First-principles data

Task: estimate the rev-vdW-DF2 on r2SCAN+rVV10 geometries result for the reaction Si-O + H2S → Si-SH + H-O of one molecule with one Si-O bond in a-SiO2 (on average for 3 bonds taken as representative) (remark: barely checked against measurements; a learned potential made the glass; probably about 0.2 eV too low, to judge by coupled cluster on molecules).
Answer: energy of the activated complex relative to the free gas and the bare glass 1.87 eV and energy barrier relative to the most stable pre-reaction complex at the bond 1.87 eV

Q: What does DFT-HSE06 give for interstitial C near the SiO2/4H-SiC interfaces on both polar faces (2.4 Å into the 4H-SiC from interface 2, the C face, (000-1), of 4H-SiC against SiO2, bonded to 2 C at charge +2, bonded to 2 C + 2 Si at charge -2) (remark: one site in one model)?
A: The net spin moment of the cell at charge -2 is 0.00 μ_B, the d(C–C), shortest bond of the C atom, q = -2 is 1.527 angstrom and the IAO partial charge on C (charge state -2) is -0.68 e.